Calculated properties

At the GGA-PBEsol level, Hf substituting for Zr in ZrTiPd2Cu2In2 (P-4m2) (1 in 4) shows an average DOS within approximately ±0.4 eV of the Fermi level of 0.460 states/eV per atom.
According to MS1, a Ca_Zr center in GeO4Zr (I41/a) (1/4 substitution) has a cell spin magnetic moment of 2 μB and a largest local spin magnetic moment μ_spin of 0.233 μB.
According to mBEEF, CrO4Ru (Cmmm) (remark: doubtful) has a magnetic moment of 0.04 μB/atom.
According to HSE, La5Ag4 (C2/m) has an average DOS within approximately ±0.2 eV of the Fermi level of 0.967 states/eV per atom.